PBEsol gives a neutral Hg vacancy (next to 4 Se) in HgZn3S2Se2 in P3m1 (48-atom cell) (remark: doubtful) a net spin magnetisation per cell of 0.256 μB and a maximum spin magnetic moment on a single atom of 0.046 μB. r2SCAN+SOC gives substitutional vanadium on the Si site in orthorhombic magnesium silicon nitride (1 of 8 replaced) a net spin magnetisation per cell of 1 μB, a maximum spin magnetic moment on a single atom of 0.953 μB and a largest orbital moment magnitude on any atom of 0.014 μB. SOGGA predicts that Si substituting for P in chalcopyrite ZnGeP2 in I-42d (1 in 16) (remark: doubtful) has a net spin magnetisation per cell of 0.210 μB and a maximum spin magnetic moment on a single atom of 0.033 μB. r2SCAN gives substitutional Br on the O site (site 5 of 5) in beta-vanadium pentoxide in P21/m (1 of 20 replaced) a net spin magnetisation per cell of 1 μB. r2SCAN gives a neutral vacant Zr site (6-fold site) in Zr2N2O in C2/m (30-atom supercell) a net spin magnetisation per cell of 4 μB and a maximum spin magnetic moment on a single atom of 0.785 μB. LDA+U gives neutral interstitial Sc in scandium chromium aluminum oxide ScCr2AlO6 in R3 (40-atom supercell) a net spin magnetisation per cell of 25 μB and a maximum spin magnetic moment on a single atom of 3.078 μB. PBEsol predicts that Na substituting for Sr in Sr2CrTaO6 in I4/m (1 in 8) (remark: not the ground state) has a net spin magnetisation per cell of 11 μB and a maximum spin magnetic moment on a single atom of 2.201 μB. HSE06 predicts that a neutral vacant Sn site in aluminum tin oxide Al2SnO5 in Cmcm (48-atom supercell) (remark: doubtful: two programs disagree under PBEsol) has a net spin magnetisation per cell of 4 μB and a maximum spin magnetic moment on a single atom of 0.829 μB. PBEsol gives substitutional P on the Se site (site 1 of 2) in Pb2SeTe in P4/mmm (1 of 6 replaced) (remark: doubtful) a net spin magnetisation per cell of 0.399 μB and a maximum spin magnetic moment on a single atom of 0.112 μB. optPBE-vdW predicts that Li substituting for Si (site 1 of 2) in coesite (SiO2) in C2/c (1 in 8) has a net spin magnetisation per cell of 3 μB and a maximum spin magnetic moment on a single atom of 0.578 μB. TM gives substitutional Sb on the Zn site (site 4 of 5) in magnesium mercury zinc sulfide MgHg2Zn5S8 in P3m1 (1 of 15 replaced) a net spin magnetisation per cell of 0.980 μB and a maximum spin magnetic moment on a single atom of 0.259 μB. HSE06 gives Ni substituting for Fe in Nb2Fe3Co in R-3m (1 in 12) (remark: doubtful) a net spin magnetisation per cell of 43.22 μB.